DFT results

| formula | symmetry | case | theory | remark | surface energy [J/m²] |
|---|---|---|---|---|---|
| (212) Al2ZnNb surface | P4/mmm | - | DFT (r2SCAN) | - | 1.60 |
| (111) MgSc8S14H6Se2 surface | C2 | - | DFT (r2SCAN) | - | 0.52 |
| (0001) Hf2GeSeS4 surface | P3m1 | - | DFT (r2SCAN) | - | 0.04 |
| (01-12) Al2MgGe2 surface | P-3m1 | - | DFT (r2SCAN) | - | 0.71 |
| (010) palladium(II) disulfate surface | Cmcm | - | r²SCAN+rVV10 | - | 0.19 |
| (121) Ta2InBa4TlO12 surface | I41/a | - | DFT (r2SCAN) | - | 1.32 |
| TiTaB3 | Cmcm | (010) surface | DFT (r2SCAN) | - | 4.01 |
| (130) Nb5S4 surface | I4/m | - | DFT (r2SCAN) | - | 1.10 |
| (100) CdMgSe2 surface | P-4m2 | - | r²SCAN+rVV10 | - | 0.56 |
| (110) Zr4YO9 surface | P1 | - | r²SCAN+rVV10 | - | 1.39 |
| SnGe3(SeO3)8 | R-3 | (10-11) surface | r²SCAN+rVV10 | - | 0.98 |
| Hf2Ni | I4/mcm | (312) surface, no spin | DFT (r2SCAN) | - | 2.07 |
| (110) ZnIrNbMg surface | F-43m | - | DFT (r2SCAN) | - | 1.98 |
| (201) Hf3UC4 surface | Cmmm | - | DFT (r2SCAN) | - | 1.58 |
| (0001) Re5WSc3 surface | P63/mcm | - | DFT (r2SCAN) | - | 2.70 |
| BiAl(AsO3)(BO3) | P1 | (010) surface | DFT (r2SCAN) | may be polar | 0.63 |
| Cs2GeCl4 | C2/m | (40-1) surface | r²SCAN+rVV10 | - | 0.21 |
| (01-15) Sn2MgCaN4 surface | R-3m | - | r²SCAN+rVV10 | - | 1.48 |
| MgCd2Se2S | Cmc21 | (100) surface | r²SCAN+rVV10 | - | 0.47 |
| (10-11) Zr3AlN2 surface | P63/mmc | - | DFT (r2SCAN) | - | 1.83 |
| Ni3Ga2Al | P1 | (100) surface, no spin | DFT (r2SCAN) | - | 1.66 |
| (01-1) Al3LiNaK5Ge2O12 surface | P1 | - | DFT (r2SCAN) | perhaps lowered by a distortion | 0.91 |
| (102) Ga4PtKGe2 surface | P4/mmm | - | r²SCAN+rVV10 | perhaps lowered by a distortion | 0.71 |
| (112) Cu2MgSi2 surface | I4/mmm | - | DFT (r2SCAN) | - | 1.07 |
| (11-1) ScCu12Bi10GdSr12S36 surface | Pm | - | DFT (r2SCAN) | perhaps lowered by a distortion | 0.50 |
| (111) In4Cd4Pd4IrLi3 surface | Fm-3m | - | r²SCAN+rVV10 | - | 1.20 |
| (20-21) RuSi15C16 surface | P3m1 | - | DFT (r2SCAN) | may be polar | 2.92 |
| (001) Hg10GeTcSe4S8 surface | P1 | - | r²SCAN+rVV10 | perhaps lowered by a distortion | 0.19 |
| sudburyite (PdSb) | P63/mmc | (11-20) surface | r²SCAN+rVV10 | - | 1.02 |
| (111) GaBe2CuTe4 surface | I-42m | - | r²SCAN+rVV10 | may be polar | 0.67 |
| Nb2S3 | Pnma | (100) surface | DFT (r2SCAN) | - | 0.06 |
| TlLu7Ge4O20 | P1 | (20-1) surface | DFT (r2SCAN) | - | 0.78 |